Calculations on H$_2$ adsorbed on Ru(10$\bar{1}$5) with an O precoverage of 11.8 nm⁻² (supercell area of 1.35 nm²) with optB88-vdW//rev-vdW-DF2 (remark: the same calculation in rev-vdW-DF2 missed its lab check on clean surfaces; it may split as it lands; the search may have missed a lower arrangement of the layer) yield a ΔΔE_ads vs. clean surface (positive = weaker binding) of 0.30 eV.

With RPBE//rev-vdW-DF2, we obtain for Mo(CO)₃(ads) on O-precovered Mo(110) with an O areal density of 11.4 × 10^14 cm⁻² (1.75 nm² surface supercell) (remark: the same calculation in rev-vdW-DF2 missed its lab check on clean surfaces; the layer rearranges into a higher form than its reference, and a lower one may exist; the layer has a lower arrangement that the search missed; the clean surface's cell may differ in width) a ΔΔE_ads vs. clean surface (positive = weaker binding) of 2.56 eV.

With r2SCAN+rVV10//rev-vdW-DF2, we obtain for O2 adsorbed on Rh(111) precovered with 9.9 O per nm² (1.01 nm² cell) (remark: the same calculation in rev-vdW-DF2 missed its lab check on clean surfaces; the layer rearranges into a higher form than its reference, and a lower one may exist; an adsorbed state may be short-lived; the search may have missed a lower arrangement of the layer; the slab's lower magnetic state isn't used) a ΔΔE_ads vs. clean surface (positive = weaker binding) of 1.41 eV.